Simulation summary

Meep, on r2SCAN run on Mo6Co7 in R-3m finished: 193 nm extinction ratio as a wire-grid polarizer = 14.2 dB, wire-grid transmittance T at λ = 193 nm = 33 %
Meep, on r2SCAN+rVV10 run on Cu2OZr3 in P4_132 finished: 193 nm extinction ratio as a wire-grid polarizer = 18.9 dB, wire-grid transmittance T at λ = 193 nm = 28 %